## aqueous cleavage of the Si-C bond of Si(OH)3-CH2OH (a cluster model of a low-k film, as made or after a plasma) by HF, 3 additional explicit water molecules, 1 M etchant, associative mechanism
LC-ωPBE-D3(BJ)/SMD//B3LYP-D4 results
remark: this method missed its lab check
Gibbs free energy of association of the separated reactants into the reactant complex at 25 °C: 21.9 kJ/mol
ΔG(separated reactants → TS1) for Si-F formation with 3 H transfers at 25 °C: 62.3 kJ/mol
Gibbs free energy change for forming the intermediate adduct from the separated reactants at 25 °C: 23.4 kJ/mol
ΔG(25 °C) for separated reactants → TS2 (4 H transfers accompanying Si–C cleavage): 153.7 kJ/mol
free energy of the product complex with respect to the isolated reactants at 25 °C: -107.8 kJ/mol

## cleavage of the Ge–Ge bond in the Ge cluster model GeH₂F-GeH₃ by aqueous OH⁻, 3 additional explicit water molecules, 1 M etchant, associative mechanism
ωB97M-V/SMD//B3LYP-D4 results
remark: this method missed its lab check
Gibbs free energy of association of the separated reactants into the reactant complex at 25 °C: 33.8 kJ/mol
G(first intermediate, adduct) − G(separated reactants) at 25 °C: -5.1 kJ/mol
ΔG(separated reactants → Int2) at 25 °C, with the bond cleaved and a new substituent on the central atom: 56.2 kJ/mol
G_rel of the 3rd TS (H transfer, T = 25 °C, zero at separated reactants): 78.1 kJ/mol
free energy of the product complex with respect to the isolated reactants at 25 °C: -12.5 kJ/mol

## NH₃-assisted hydrolysis of the Si–Ge bond in the SiGe cluster model Si(GeH₃)(OH)₂-GeH₃ in aqueous solution, 3 additional explicit water molecules, 1 M etchant, associative mechanism
ωB97M-V/SMD//B3LYP-D4 results
remark: this method missed its lab check
Gibbs free energy of association of the separated reactants into the reactant complex at 25 °C: 13.7 kJ/mol
G(first intermediate, adduct) − G(separated reactants) at 25 °C: 57.1 kJ/mol
ΔG(separated reactants → Int2) at 25 °C, with the bond cleaved and a new substituent on the central atom: -3.1 kJ/mol
G_rel of the 3rd TS (H transfer, T = 25 °C, zero at separated reactants): 14.6 kJ/mol
free energy of the product complex with respect to the isolated reactants at 25 °C: -79.2 kJ/mol

## aqueous cleavage of the Ge-Ge bond of GeH3-GeH3 (a cluster model of germanium) by F⁻, adduct-free direct pathway, 1 M etchant, 3 added explicit waters
DLPNO-CCSD(T)/CBS//B3LYP-D4 plus ωB97M-V/SMD solvation results
remark: this method missed its lab check
Gibbs free energy of association of the separated reactants into the reactant complex at 25 °C: 33.4 kJ/mol
Gibbs energy of the first intermediate relative to the separated reactants (with the bond broken and a new group on the center, 25 °C): 140.7 kJ/mol
ΔG(separated reactants → Int2) at 25 °C, with the bond cleaved and a new substituent on the central atom: 143.1 kJ/mol
G_rel of the 3rd TS (H transfer, T = 25 °C, zero at separated reactants): 167.1 kJ/mol
free energy of the product complex with respect to the isolated reactants at 25 °C: 67.7 kJ/mol